Q: What does vdW-DF2 give for Ru2NiAl3 (P4/mmm) (+1.6% uniaxial strain along [001], other dimensions held)?
A: The near-Fermi-level density of states (DOS, window half-width ≈ 0.2 eV) is 0.534 states/eV per atom.

Task: estimate the GGA-PBEsol result for BeCu2GeO4 (I-4, no. 82).
Answer: near-Fermi-level density of states (DOS, window half-width ≈ 0.2 eV) 0.539 states/eV per atom

Q: What does r²SCAN give for NbWRuNi5 (Pmm2, no. 25)?
A: The near-Fermi-level density of states (DOS, window half-width ≈ 0.2 eV) is 1.202 states/eV per atom.

Q: What does WC give for ScHfGa (P4/nmm, no. 129) (in the ScHfSn lattice)?
A: The near-Fermi-level density of states (DOS, window half-width ≈ 0.2 eV) is 0.939 states/eV per atom.

Task: estimate the WC result for Hf2Ta3Sb4 (Cm, no. 8).
Answer: near-Fermi-level density of states (DOS, window half-width ≈ 0.2 eV) 0.591 states/eV per atom

Q: What does r²SCAN+SOC give for W2B (I4/mcm) (+5.4% shear strain between [001] and [100])?
A: The near-Fermi-level density of states (DOS, window half-width ≈ 0.2 eV) is 0.485 states/eV per atom.

Task: estimate the HSE result for ZrMo2SiC4 (P3m1, no. 156) (under biaxial strain of +1% in the (11-20) plane, other dimensions fixed).
Answer: near-Fermi-level density of states (DOS, window half-width ≈ 0.2 eV) 0.239 states/eV per atom

Q: What does GGA-PBEsol give for Nb2MoAs6 (C222, no. 21)?
A: The near-Fermi-level density of states (DOS, window half-width ≈ 0.2 eV) is 0.452 states/eV per atom.